Calculated properties

With r²SCAN, we obtain for TaWMn4AlSn [R3m] a computed band gap of 0.00 eV.
Calculations on Ca2SBr2 [P-3m1] with HSE yield a computed band gap of 4.52 eV.
Calculations on BaMn2P2 [I4/mmm] with HSE yield a computed band gap of 0.98 eV.
With HSE, we obtain for Rb2K2TiSiF12 [P-3m1] a computed band gap of 6.92 eV.
With r2SCAN+rVV10, we obtain for WO2 [P21/m] a computed band gap of 0.00 eV.
Calculations on Pt2ScInTe5 [P3m1] with r2SCAN+rVV10 yield a computed band gap of 0.00 eV.
Calculations on TeSeO4 [Cc] with r2SCAN+rVV10 yield a computed band gap of 3.37 eV.
Calculations on TiSnO4 [Cmmm] with r2SCAN+rVV10 yield a computed band gap of 2.23 eV.
Calculations on Cr3Se4 [R-3] with HSE yield a computed band gap of 1.38 eV.
With HSE, we obtain for K3CuSb2 [P21] a computed band gap of 1.34 eV.
With r2SCAN+rVV10, we obtain for ordered Sn0.5Ge0.5O2 [P2/c] a computed band gap of 2.48 eV.
With HSE, we obtain for Cs4TlCl6 [P4/mnc] a computed band gap of 0.90 eV.
Calculations on Tl6Ba6Hf4IrTa7O36 [P-3m1] with HSE yield a computed band gap of 2.83 eV.
Calculations on ZnSiN2 [R-3m] with HSE yield a computed band gap of 3.75 eV.
With r²SCAN, we obtain for InAlSn [P2] a computed band gap of 0.00 eV.
Calculations on ordered Sr1.5Ca0.5H3F [Pm] with HSE yield a computed band gap of 4.72 eV.
Calculations on lanthana [R-3c] with r²SCAN yield a computed band gap of 4.22 eV. When La2O3 (P-3m1) is measured, the band gap is 6.0 eV (indirect, approximate).
With r²SCAN, we obtain for K4MgTi4Te9 [P3m1] a computed band gap of 0.07 eV.
With HSE, we obtain for vanadium(III) oxyfluoride [P1] a computed band gap of 2.28 eV.
Calculations on V2NiH6 [Cm] (spin polarisation off) with r²SCAN yield a computed band gap of 0.00 eV.
With r2SCAN+rVV10, we obtain for LaBiPtO5 [Cc] (no spin) a computed band gap of 1.08 eV.
Calculations on WBi3 [Pmma] with r2SCAN+rVV10 yield a computed band gap of 0.00 eV.
With HSE, we obtain for SrPrFe2O5F [Imm2] (remark: 4f levels left out) a computed band gap of 3.48 eV.
Calculations on BeB2O4 [R-3] with HSE yield a computed band gap of 9.61 eV.